First-principles data

- MoSi2 (I4/mmm), Ta migration by the interstitial mechanism: r2SCAN (remark: not checked against measurements; may not be converged with the cell's size) E_sol of Ta at the highest saddle point (μ_Ta = E_bulk) 9.04 eV
- tetragonal WSi2 (No. 139), aluminum interstitial migration: RPBE on r2SCAN geometries (remark: not checked against measurements; may not be converged with the cell's size) E_sol of Al at the highest saddle point (μ_Al = E_bulk) 6.57 eV
- hexagonal Ti (No. 194), cobalt interstitial migration: PBEsol on r2SCAN geometries (remark: not checked against measurements; a lower path may be missing) E_sol of Co at the highest saddle point (μ_Co = E_bulk) 1.03 eV